Calculated properties

| crystal | case | theory | remark | result |
|---|---|---|---|---|
| GaCl3 on clean anatase TiO2(101) | coverage 0.86 per nm², intact | ωB97M-V//r²SCAN+rVV10 | not checked against measurements; counts from the monomer, though the vapour can be largely dimers | ΔE_ads (negative means binding) -2.22 eV |
| HF2⁻-mediated Si–Ge bond scission in the SiGe model cluster SiH2(OH)-Ge(SiH3)3 in water | 3 further explicit waters, etchant at 1 mol/L, associative path | ωB97M-V/SMD//B3LYP-D4 | this method missed its lab check; rough, as its top isn't a saddle; ωB97M-V's barriers for Ge and SiGe are far above those from measured etch rates | Δ‡G at 25 °C (greatest increase from the reactants or any preceding local minimum) 62.1 kJ/mol; base-10 logarithm of the per-bond Eyring rate in s⁻¹ at 25 °C and an etchant concentration of 1 mol L⁻¹ 1.9; log k_2 (Eyring, per bond, k_2 in M⁻¹ s⁻¹, 25 °C, infinite dilution) 1.9 |
| perovskite (CaTiO3)_8 cell with 1 O missing and Ga occupying 2 of the Ti positions | lowest arrangement found, stress-free, space group Pm | PBEsol | not checked against measurements | calculated band-gap energy 2.43 eV |
| diffusion of Fe along the fcc Cu Σ5 (210)[001] symmetric tilt GB | - | r2SCAN | this method missed its lab check | segregation energy relative to the most stable site in bulk Cu (negative = favourable) -0.08 eV |